First-principles data

[TASK] missing O atom near the interface of amorphous Al2O3 with amorphous InGa3Zn2O8, 0.4 Å from interface 2 in a-Al2O3, coordinated by 2 Al, 1 Ga and 1 In (remark: one site in one model; one charge is only metastable; includes a wider rearrangement of the stack; not converged with the cell's size; a lower structure may be missing; the same calculation in HSE06 missed its lab check): (+2/+1) charge transition level above the VBM of amorphous InGa3Zn2O8 = 3.63 eV